We ran ωB97M-V//ωB97X-D3(BJ) on the gas-phase dissociative ionization e⁻ + AlMe(nBu) → Al(nBu)⁺ + CH3 + 2 e⁻ (remark: not checked against measurements) and found that its 0 K thermochemical threshold energy is 8.99 eV.

When tetragonal (P42/nmc) HfO2 with uncompensated vacancies on 4.69% of the O sites (stress-free, Hf32O61 cell) is calculated with DFT (LDA) (remark: not checked against measurements), the smallest pseudocubic lattice constant is 4.993 Å, the intermediate edge length of the pseudocubic cell is 4.995 Å and the longest cell edge in the pseudocubic setting is 5.093 Å.

We ran rev-vdW-DF2 on the reaction Rh(EtCp)* + H* → Rh* + EtCpH* on Rh(211) (EtCpH: 1-ethylcyclopentadiene) (remark: this method puts whole depositions too far uphill) and found that its reaction energy at infinite separation of the adsorbed species is 0.42 eV.

We ran DFT-r2SCAN on an O atom (bonded to 4 Zn; 3.55 Å from the defect) at interstitial H (charge -1; as a hydroxyl; nearest metals Zn at 2.5 Å, Zn at 2.6 Å, Zn at 2.7 Å, Zn at 3.0 Å and Zn at 3.0 Å) in non-crystalline Ga-Zn oxide of metal composition Ga:Zn = 1:5 (remark: such values missed their lab check; a learned potential made the glass; it may ionize in a larger cell; metals trap two of the electrons, and in HSE06 such forms are almost never as stable as charge +1) and found that its electric quadrupole coupling constant C_Q of the O-17 nucleus is 2.77 MHz and its EFG asymmetry parameter η is 0.21.

We ran RPBE ΔSCF on r²SCAN+rVV10 geometries on a surface Ti atom (bonded to 7 Si, and to Cl of the adsorbate; 0.1 Å above the adsorbate-free surface's top heavy atom) beside reacted AlMe2Cl (inserted into a surface bond) on pristine C54 TiSi2(001) (surface coverage 0.64 nm⁻²) (remark: its lab check passed, but had no case like this; the thin slab distorts; the surface is metastable, as it has a lower form; its calibration, in a metal, may not carry over; other products may be lower) and found that its Ti 2p3/2 binding energy (referenced to the Fermi level, calibrated to one measured line) is 454.03 eV.

We ran HSE06-D3//r²SCAN+rVV10 on ZnEt2 adsorbed on bare wurtzite ZnO(10-10) (coverage 0.54 per nm², reacted: split into ZnC2H5 (on O) and C2H5 (on Zn), 1 Zn-C bond opened) (remark: not checked against measurements; other products may be lower) and found that its reactive adsorption energy from the gas (negative if exothermic) is -1.77 eV.

When the isolated neutral Al–Sc diatomic system (lowest-energy state found, μ > 0 for Sc(δ+) polarity) is calculated with scalar-relativistic r²SCAN, the dipole moment with the atoms 0.45 Å apart is 2.08 D, the dipole moment with the atoms 0.5 Å apart is 2.33 D, the dipole moment with the atoms 0.6 Å apart is 2.94 D, the dipole moment with the atoms 0.7 Å apart is 3.11 D, the dipole moment with the atoms 0.8 Å apart is 2.77 D and the dipole moment with the atoms 0.9 Å apart is 3.40 D.

We ran rev-vdW-DF2//r²SCAN+rVV10 on the reaction NH3(g) → NH2* + H* (dissociative adsorption; NH2 goes to the Ga atom and H to the N atom) at two bonded surface atoms (bare Ga and bare N) on bare GaN(10-10) with an in-plane strain of +3.0% (1.40 nm² surface cell) (remark: r2SCAN+rVV10 missed its lab check on barriers) and found that its ΔE‡ (from the adsorbed state) is 0.75 eV, its transition-state energy relative to the separated reactants is -0.67 eV and its backward reaction barrier is 1.06 eV.

When the reaction Ru(C6H6)(chd)* → Ru(cyclo[CH2CHCHCHCHCH])(C6H6)* + H* on Ru(0001) (chd: 1,3-cyclohexadiene) is calculated with harmonic transition-state theory on RPBE//rev-vdW-DF2 (remark: the reactant is unbound in this method, so this means little), the log10 of the forward rate coefficient in s⁻¹ at 200 °C is 3.8, the log10 of the forward rate coefficient in s⁻¹ at 300 °C is 5.3 and the log10 of the forward rate coefficient in s⁻¹ at 400 °C is 6.4.

When an isolated slab with 16 metal-atom layers built from bulk P42/nmc ZrO2 in the (112) orientation (orientation given in the axes of a 3.6 × 3.6 × 5.2 Å cell, both faces clean) is calculated with LDA on r²SCAN+rVV10 geometries (remark: not checked against measurements), the γ_surf (mean of both faces) is 1.84 J m-2, the relative energy with the bulk monoclinic (P21/c) phase set to zero is 319.6 meV per cation, the total energy of the corresponding bulk phase relative to the bulk m-phase (P21/c) is 54.7 meV per cation and the unsigned vacuum potential jump ΔV_vac between opposite faces is 0.00 eV.

When the gas-phase reaction GaCl2(SH) → GaCl2 + SH is calculated with ωB97M-V//PBE0-D3(BJ) (remark: not checked against measurements), the bond-breaking enthalpy at 298 K is 333.6 kJ mol⁻¹, the G(products) − G(reactants) at 298 K and 1 bar is 289 kJ mol⁻¹, the G(products) − G(reactants) at 500 K and 1 bar is 259 kJ mol⁻¹ and the G(products) − G(reactants) at 700 K and 1 bar is 228 kJ mol⁻¹.

We ran ωB97M-V//ωB97X-D3(BJ) on the gas-phase dissociative ionization e⁻ + AlMe3(NH3) → AlMe2(NH3)⁺ + CH3 + 2 e⁻ (remark: not checked against measurements) and found that its 0 K thermochemical threshold energy is 8.53 eV.

When the aqueous cleavage of the Si-P bond of SiH2(OH)-PH2 (a cluster model of phosphorus-doped silicon) by HF2⁻ (3 further explicit waters, etchant at 1 mol/L, associative path) is calculated with LC-ωPBE-D3(BJ)/SMD//B3LYP-D4 (remark: this method missed its lab check), the Gibbs free energy of the reactant complex relative to the separated reactants at 25 °C is 21.5 kJ mol⁻¹, the G_rel of the intermediate (adduct, 25 °C, separated reactants as reference) is 33.2 kJ mol⁻¹, the ΔG(separated reactants → TS2) for Si–P bond cleavage with transfer of hydrogen at 25 °C is 42.2 kJ mol⁻¹ and the product-complex free energy at 25 °C, referenced to the free reactants is -68.6 kJ mol⁻¹.

When the sublimation Cu2(C11H23N2O)2(s) → Cu2(C11H23N2O)2(g) (C11H23N2O has SMILES CC(C)N=C([N-]C(C)C)OC(C)(C)C) (molecular crystal, space group Pbca, 4 formula units per primitive cell) is calculated with rev-vdW-DF2 (remark: this method missed its lab check on differences between like compounds; probably too high, as the crystal has no thermal expansion or disorder), the ΔS_sub(298 K, 1 bar) is 296 J/(mol K).

We ran DFT-r2SCAN on L12 ZrIr3 [Pm-3m] (r2SCAN structure) and found that its ⟨vF⟩ is 6.68 ×10⁵ m/s.

When the reaction Ru(PhEt)(Et-chd) → Ru(PhEt)* + Et-chd* (Ru(PhEt)(Et-chd) = (1-ethyl-1,4-cyclohexadiene)(ethylbenzene)ruthenium) at a full inhibitor layer of butanal (bound by butanal → C4H7O* + ½ H2; 5.6 per nm²), less one molecule per cell, on bare TiN(100) (1.78 nm² cell) is calculated with r²SCAN+rVV10 (remark: not checked against measurements; a structure isn't fully relaxed; from a constrained structure, not a true saddle), the transition-state energy relative to the separated reactants is 4.25 eV, the barrier height measured from the adsorbed state is 5.01 eV and the ΔE‡ shift of the TS level by the inhibitor (inhibited − uninhibited, best site on each) is 4.15 eV.